DFT results

tetragonal BeCu2GeTe4 (space group I-4), neutral native germanium interstitial, 40-atom simulation cell, with respect to the elemental phases by SevenNet-l3i5 (machine-learned potential) → formation energy 1.29 eV
monoclinic MgZn5S5Se (space group Cm), neutral magnesium antisite on the zinc site (site 3 of 5), 36-atom simulation cell, with respect to the elemental phases by LDA (remark: doubtful: it includes the strain energy of another functional's geometry) → formation energy -1.41 eV
monoclinic PtCu5 (space group Cm), neutral copper monovacancy (site 3 of 5), 36-atom supercell, Cu-rich conditions by PET-OMat-S (machine-learned potential) → formation energy 1.10 eV
monoclinic NaSr2RuO6 (space group P21/c), neutral ruthenium monovacancy, 40-atom simulation cell, with respect to the elemental phases by r2SCAN+rVV10 (remark: doubtful: it includes the strain energy of another functional's geometry) → formation energy 11.54 eV
CdInGaO4 (space group Cm), neutral O vacancy (next to 1 Cd, 1 Ga and 2 In), 28-atom cell, from the pure elements by BEEF-vdW (remark: doubtful: it includes the strain energy of another functional's geometry) → formation energy 2.76 eV
trigonal La3Co2In4 (space group P3), neutral lanthanum antisite on the cobalt site (6-fold site), 27-atom simulation cell, with respect to the elemental phases by r²SCAN → formation energy 0.41 eV
trigonal Cd8Se5Te3 (space group P3m1), neutral selenium monovacancy (site 4 of 5), 48-atom simulation cell, with respect to the elemental phases by r2SCAN+rVV10 (remark: doubtful: it includes the strain energy of another functional's geometry) → formation energy 3.42 eV
HfVS2Se2, neutral Hf vacancy in a sheet, 36-atom cell, from the pure elements by LDA (remark: doubtful: it includes the strain energy of another functional's geometry) → formation energy 5.86 eV